Computed values

HSE06 ΔSCF on r²SCAN+rVV10 geometries run on pristine (-111) facet of m-HfO2, surface Hf atom (bonded to 6 O, and to O and C of the adsorbate; 0.9 Å below the adsorbate-free surface's top heavy atom) beside intact adsorbed CO2, coverage 0.76 per nm² (remark: its lab check passed, but had no case like this; its calibration, in a metal, may not carry over; less sure for a transition metal in a compound) finished: BE(Hf 4f7/2) relative to E_vac of the surface prior to adsorption (single-line experimental calibration) = 21.87 eV